Computed values

When Na3Lu(PO4)2 [#12] is calculated with r2SCAN0, the net magnetic moment μ is 0.00 μB/atom. We ran DFT (r2SCAN) on Rh3CuAl2 [P-3m1] and found that its net magnetic moment μ is 0.00 μB/atom. We ran DFT (r2SCAN) on thallium manganese chloride (TlMnCl3) [#62] and found that its net magnetic moment μ is 0.00 μB/atom. When Sr3CaO4 [#221] is calculated with DFT (r2SCAN), the net magnetic moment μ is 0.00 μB/atom.